{"formula": "amorphous SiO2 film surface with an areal OH density of 4.1/nm²", "case": "dicarbonyl(cyclopentadienyl)cobalt adsorbed on a full inhibitor layer of acetic acid (bound by AcOH + OH* → C2H3O2* + H2O; 3.4 per nm²), less one molecule per cell,, surface cell area 1.45 nm²", "xc": "r2SCAN+rVV10", "remark": "one patch of a glass that a learned potential made; the slab has a lower form", "shortest Co–H distance between the molecule and an inhibitor (Co in the molecule, H in the inhibitor) [Å]": 2.76, "h(Co) of the precursor above the uppermost heavy atom of the unperturbed layer [Å]": 0.2, "Bader charge of the adsorbate [e]": 0.02}